| Compound | Symmetry | Theory | Mean electron effective mass [electron masses] |
|---|---|---|---|
| ordered Sc2S0.5Se1.5Te | R3m, #160 | rVV10 | 0.70 |
| KNa2MgH5 | Immm, #71 | r²SCAN+D4 | 0.54 |
| BeLi2Br4 | I-42m, #121 | SCAN+rVV10 | 0.38 |
| PbZnSSe | P63mc, #186 | AK13 | 1.45 |